Simulation summary

In2 Ir1 Li1 in Fm3̄m, no. 225
functional: PBEsol
electronic density of states near the Fermi level (within about 0.2 eV): 0.361 states/eV per atom
average Fermi velocity: 8.999 10⁵ m/s
direction-averaged Drude plasma frequency: 6.966 eV
ρ × λ (directional average): 9.584 10⁻¹⁶ Ω m²

N1 Zr1 in P6₃/mmc, no. 194
functional: PBEsol
remark: without LO-TO splitting
top zone-centre optical mode: 640 cm⁻¹

O1 S1 Sn1 in P2₁3, no. 198
functional: PBE
D_calc: 5.654 g/cm^3
nearest-neighbor distance averaged over all atoms: 2.316 Å
a-axis lattice constant: 5.808 Å
mean distance d_avg of the 3 nearest atoms from the Sn site: 2.143 Å
lab value: O1 S1 Sn1 (phase not stated): density = 5.31 g/cm³ (experimental, not X-ray)

FeSe in Cmme, at 4 GPa
functional: rev-vdW-DF2
electronic density of states near the Fermi level (within about 0.4 eV): 0.677 states/eV per atom
maximum spin magnetic moment on a single atom: 1.207 Bohr magnetons